crystal; system; theory; remark; result
heavily doped InGaZnO₄ (R3m) in which 3.1×10²¹ silicon atoms per cm³ replace 25% of the zinc atoms; crystal with Ga and Zn in separate layers, periodic array of neutral dopants, at the undoped r2SCAN lattice, no spin-orbit coupling; r²SCAN; not checked against measurements; "Fermi velocity relative to that of the undoped band, corrected for supercell zone folding 0.90; unfolded spectral weight at the Fermi level 79 %; contribution of silicon orbitals to the band on the Fermi surface (FS) 1.4 %; site-projected band weight at the Fermi surface (replaced atom, before doping) 1.9 %"
InGaZnO4 (R3m) with Si on 11.1% of the Ga sites (1.4×10²¹ cm⁻³); crystal with Ga and Zn in separate layers, periodic array of neutral dopants, at the undoped r2SCAN lattice, no spin-orbit coupling; r²SCAN; not checked against measurements; "Fermi velocity relative to that of the undoped band, corrected for supercell zone folding 0.99; unfolded spectral weight at the Fermi level 98 %; contribution of silicon orbitals to the band on the Fermi surface (FS) 0.9 %; site-projected band weight at the Fermi surface (replaced atom, before doping) 1.8 %"
2H-MoS2 (P63/mmc) with V on 4.17% of the Mo sites (7.7×10²⁰ cm⁻³); bulk layered crystal, periodic array of neutral dopants, at the undoped r2SCAN+rVV10 lattice, no spin-orbit coupling; LAK on r2SCAN+rVV10 geometries; not checked against measurements; "Fermi velocity relative to that of the undoped band, corrected for supercell zone folding 0.95; unfolded spectral weight at the Fermi level 87 %; contribution of vanadium orbitals to the band on the Fermi surface (FS) 9.6 %; site-projected band weight at the Fermi surface (replaced atom, before doping) 2.9 %"
heavily doped InGaZnO₄ (R3m) in which 3.1×10²¹ thallium atoms per cm³ replace 25% of the gallium atoms; crystal with Ga and Zn in separate layers, periodic array of neutral dopants, at the undoped r2SCAN lattice, no spin-orbit coupling; r²SCAN; not checked against measurements; "CB velocity ratio (doped/undoped, corrected for zone folding, at the EF expected for 1 e⁻ per dopant) 0.89; unfolded CB spectral weight at EF assuming 1 e⁻ per dopant 71 %; proportion of conduction-band wavefunction weight on Tl sites at EF assuming one electron per dopant 25 %; projected weight of the undoped conduction band on the atom to be replaced, at the level one electron per dopant would reach 4.3 %"
monoclinic β-Ga₂O₃ (C2/m) with 2.5% of the Ga atoms replaced by Ce (9.5×10²⁰ cm⁻³); periodic array of neutral dopants, site beside 6 O, at the undoped r2SCAN lattice, no spin-orbit coupling; TASK on r2SCAN geometries; "not checked against measurements; dopant states pin the Fermi level, so the carrier count is an estimate"; "band velocity relative to the undoped band's (corrected for the array's band folding, conduction band, at the level that 0.5 electrons per dopant would reach) 0.99; spectral weight kept by the unfolded band (conduction band, at the level that 0.5 electrons per dopant would reach) 92 %; share of the band on Ce (conduction band, at the level that 0.5 electrons per dopant would reach) 2.2 %; share of the band on the replaced atom before doping (conduction band, at the level that 0.5 electrons per dopant would reach) 1.4 %"
Al-doped InGaZnO₄ (R3m, 4% of Ga sites, 4.9×10²⁰ cm⁻³); crystal with Ga and Zn in separate layers, periodic array of neutral dopants, at the undoped r2SCAN lattice, no spin-orbit coupling; r²SCAN; not checked against measurements; "CB velocity ratio (doped/undoped, corrected for zone folding, at the EF expected for 1 e⁻ per dopant) 0.99; unfolded CB spectral weight at EF assuming 1 e⁻ per dopant 100 %; proportion of conduction-band wavefunction weight on Al sites at EF assuming one electron per dopant 0.2 %; projected weight of the undoped conduction band on the atom to be replaced, at the level one electron per dopant would reach 0.6 %"
Sb-doped 3C-SiC (F-43m, 7.6×10²⁰ cm⁻³, 1.56% of Si sites substituted); periodic array of neutral dopants, at the undoped r2SCAN lattice, no spin-orbit coupling; HSE06 on r2SCAN geometries; not checked against measurements; "Fermi velocity relative to that of the undoped band, corrected for supercell zone folding 1; unfolded spectral weight at the Fermi level 99 %; contribution of antimony orbitals to the band on the Fermi surface (FS) 4.7 %; site-projected band weight at the Fermi surface (replaced atom, before doping) 1.1 %"
germanium (space group Fd-3m) substitutionally doped with arsenic to 6.8×10²⁰ atoms/cm³ (1.56 atomic percent); periodic array of neutral dopants, at the undoped r2SCAN lattice, no spin-orbit coupling, conduction band edge taken at L; LAK on r2SCAN geometries; not checked against measurements; "Fermi velocity relative to that of the undoped band, corrected for supercell zone folding 0.95; unfolded spectral weight at the Fermi level 84 %; contribution of arsenic orbitals to the band on the Fermi surface (FS) 6.9 %; site-projected band weight at the Fermi surface (replaced atom, before doping) 1.6 %"
Ga-substituted 4H-SiC (P63mc, dopant concentration 3.8×10²⁰ cm⁻³, 0.781% of Si positions); periodic array of neutral dopants, site beside 4 C (hexagonal), at the undoped r2SCAN lattice, site symmetry 3m, no spin-orbit coupling; LAK on r2SCAN geometries; "not checked against measurements; another form is close in energy, and other methods may prefer it; its carriers are neither clearly free nor bound"; "band velocity relative to the undoped band's (corrected for the array's band folding, valence band, at the level that one hole per dopant would reach) 0.96; spectral weight kept by the valence band after unfolding, at the nominal EF for one hole per dopant 57 %; share of the band on Ga (valence band, at the level that one hole per dopant would reach) 4.8 %; share of the band on the replaced atom before doping (valence band, at the level that one hole per dopant would reach) 0.2 %"
Ti-doped InGaZnO₄ (R3m, 6.25% of Zn sites, 7.7×10²⁰ cm⁻³); crystal with Ga and Zn in separate layers, periodic array of neutral dopants, at the undoped r2SCAN lattice, no spin-orbit coupling; TASK on r2SCAN geometries; not checked against measurements; "Fermi velocity relative to that of the undoped band, corrected for supercell zone folding 0.84; unfolded spectral weight at the Fermi level 71 %; contribution of titanium orbitals to the band on the Fermi surface (FS) 16 %; site-projected band weight at the Fermi surface (replaced atom, before doping) 0.5 %"
silicon (space group Fd-3m) substitutionally doped with boron to 7.7×10²⁰ atoms/cm³ (1.56 atomic percent); periodic array of neutral dopants, at the undoped r2SCAN lattice, no spin-orbit coupling; r²SCAN; not checked against measurements; "Fermi velocity relative to that of the undoped band, corrected for supercell zone folding 1; unfolded spectral weight at the Fermi level 99 %; contribution of boron orbitals to the band on the Fermi surface (FS) 2.2 %; site-projected band weight at the Fermi surface (replaced atom, before doping) 1.6 %"
tin-doped SiGe (F-43m) with a dopant concentration of 7.3×10²⁰ atoms/cm³ (3.12% of the silicon replaced); ordered alloy, periodic array of neutral dopants, at the undoped r2SCAN lattice, no spin-orbit coupling; HSE06 on r2SCAN geometries; not checked against measurements; "CB velocity ratio (doped/undoped, corrected for zone folding, at the EF expected for 1 e⁻ per dopant) 1; unfolded CB spectral weight at EF assuming 1 e⁻ per dopant 98 %; proportion of conduction-band wavefunction weight on Sn sites at EF assuming one electron per dopant 1.7 %; projected weight of the undoped conduction band on the atom to be replaced, at the level one electron per dopant would reach 1.5 %"
selenium-doped GaAs (F-43m) with a dopant concentration of 8.1×10²⁰ atoms/cm³ (3.7% of the arsenic replaced); periodic array of neutral dopants, at the undoped r2SCAN lattice, no spin-orbit coupling; r²SCAN; not checked against measurements; "Fermi velocity relative to that of the undoped band, corrected for supercell zone folding 0.96; unfolded spectral weight at the Fermi level 95 %; contribution of selenium orbitals to the band on the Fermi surface (FS) 4.3 %; site-projected band weight at the Fermi surface (replaced atom, before doping) 1.4 %"
tin-doped SiGe (F-43m) with a dopant concentration of 8.7×10²⁰ atoms/cm³ (3.7% of the germanium replaced); ordered alloy, periodic array of neutral dopants, at the undoped r2SCAN lattice, no spin-orbit coupling; LAK on r2SCAN geometries; not checked against measurements; "CB velocity ratio (doped/undoped, corrected for zone folding, at the EF expected for 1 e⁻ per dopant) 1; unfolded CB spectral weight at EF assuming 1 e⁻ per dopant 99 %; proportion of conduction-band wavefunction weight on Sn sites at EF assuming one electron per dopant 2.0 %; projected weight of the undoped conduction band on the atom to be replaced, at the level one electron per dopant would reach 2.0 %"
As-substituted 4H-SiC (P63mc, 2.08% of Si atoms replaced, dopant density 1.0×10²¹ cm⁻³); periodic array of neutral dopants, site beside 4 C (quasi-cubic), at the undoped r2SCAN lattice, site symmetry 3m, no spin-orbit coupling; HSE06 on r2SCAN geometries; "not checked against measurements; another form is close in energy, and other methods may prefer it"; "Fermi velocity relative to that of the undoped band, corrected for supercell zone folding 0.98; unfolded spectral weight at the Fermi level 96 %; contribution of arsenic orbitals to the band on the Fermi surface (FS) 6.2 %; site-projected band weight at the Fermi surface (replaced atom, before doping) 1.3 %"
ZnO (space group P63mc) doped with 1.2×10²¹ cm⁻³ H (2.78% of the O sublattice); periodic array of neutral dopants, at the undoped r2SCAN lattice, site symmetry 3m, no spin-orbit coupling; r²SCAN; "not checked against measurements; another form is close in energy, and other methods may prefer it"; "Fermi velocity relative to that of the undoped band, corrected for supercell zone folding 0.87; unfolded spectral weight at the Fermi level 86 %; contribution of hydrogen orbitals to the band on the Fermi surface (FS) 0.8 %; site-projected band weight at the Fermi surface (replaced atom, before doping) 1.6 %"
2H-MoSe2 (P63/mmc) with Re on 3.12% of the Mo sites (5.0×10²⁰ cm⁻³); bulk layered crystal, periodic array of neutral dopants, at the undoped r2SCAN+rVV10 lattice, no spin-orbit coupling; LAK on r2SCAN+rVV10 geometries; "not checked against measurements; the mass is rough, as the band is strongly mixed"; Fermi velocity relative to that of the undoped band, corrected for supercell zone folding 0.98
cubic SiC (3C, F-43m) with 3.12% of the silicon atoms replaced by aluminum (1.5×10²¹ cm⁻³); periodic array of neutral dopants, at the undoped r2SCAN lattice, no spin-orbit coupling; r²SCAN; not checked against measurements; "Fermi velocity relative to that of the undoped band, corrected for supercell zone folding 0.95; unfolded spectral weight at the Fermi level 86 %; contribution of aluminum orbitals to the band on the Fermi surface (FS) 2.8 %; site-projected band weight at the Fermi surface (replaced atom, before doping) 0.8 %"
thallium-doped SiGe (F-43m) with a dopant concentration of 3.7×10²⁰ atoms/cm³ (1.56% of the germanium replaced); ordered alloy, periodic array of neutral dopants, at the undoped r2SCAN lattice, no spin-orbit coupling; TASK on r2SCAN geometries; not checked against measurements; "Fermi velocity relative to that of the undoped band, corrected for supercell zone folding 0.93; unfolded spectral weight at the Fermi level 78 %; contribution of thallium orbitals to the band on the Fermi surface (FS) 6.8 %; site-projected band weight at the Fermi surface (replaced atom, before doping) 1.0 %"
heavily doped InGaZnO₄ (R3m) in which 3.1×10²¹ germanium atoms per cm³ replace 25% of the indium atoms; crystal with Ga and Zn in separate layers, periodic array of neutral dopants, at the undoped r2SCAN lattice, no spin-orbit coupling; LAK on r2SCAN geometries; not checked against measurements; "Fermi velocity relative to that of the undoped band, corrected for supercell zone folding 0.99; unfolded spectral weight at the Fermi level 90 %; contribution of germanium orbitals to the band on the Fermi surface (FS) 7.9 %; site-projected band weight at the Fermi surface (replaced atom, before doping) 5.9 %"
cadmium-doped GaAs (F-43m) with a dopant concentration of 3.4×10²⁰ atoms/cm³ (1.56% of the gallium replaced); periodic array of neutral dopants, at the undoped r2SCAN lattice, no spin-orbit coupling; TASK on r2SCAN geometries; not checked against measurements; "Fermi velocity relative to that of the undoped band, corrected for supercell zone folding 0.94; unfolded spectral weight at the Fermi level 86 %; contribution of cadmium orbitals to the band on the Fermi surface (FS) 3.0 %; site-projected band weight at the Fermi surface (replaced atom, before doping) 0.4 %"
heavily doped InGaZnO₄ (R3m) in which 1.4×10²¹ niobium atoms per cm³ replace 11.1% of the indium atoms; crystal with Ga and Zn in separate layers, periodic array of neutral dopants, at the undoped r2SCAN lattice, site symmetry m, no spin-orbit coupling; TASK on r2SCAN geometries; "not checked against measurements; another form is close in energy, and other methods may prefer it; dopant states pin the Fermi level, so the carrier count is an estimate"; "CB velocity ratio (doped/undoped, corrected for zone folding, at the EF expected for 1 e⁻ per dopant) 0.93; unfolded CB spectral weight at EF assuming 1 e⁻ per dopant 87 %; proportion of conduction-band wavefunction weight on Nb sites at EF assuming one electron per dopant 7.5 %; projected weight of the undoped conduction band on the atom to be replaced, at the level one electron per dopant would reach 2.8 %"
ZnO (P63mc) with In on 6.25% of the Zn sites (2.6×10²¹ cm⁻³); periodic array of neutral dopants, at the undoped r2SCAN lattice, no spin-orbit coupling; HSE06 on r2SCAN geometries; not checked against measurements; "Fermi velocity relative to that of the undoped band, corrected for supercell zone folding 1.01; unfolded spectral weight at the Fermi level 87 %; contribution of indium orbitals to the band on the Fermi surface (FS) 15 %; site-projected band weight at the Fermi surface (replaced atom, before doping) 2.7 %"
Mo-site-doped 2H-MoTe₂ (P63/mmc) with an atomic ratio Nb/(Mo + Nb) of 3.12% (4.1×10²⁰ cm⁻³); bulk layered crystal, periodic array of neutral dopants, at the undoped r2SCAN+rVV10 lattice, no spin-orbit coupling; LAK on r2SCAN+rVV10 geometries; not checked against measurements; "Fermi velocity relative to that of the undoped band, corrected for supercell zone folding 0.99; unfolded spectral weight at the Fermi level 78 %; contribution of niobium orbitals to the band on the Fermi surface (FS) 4.9 %; site-projected band weight at the Fermi surface (replaced atom, before doping) 2.4 %"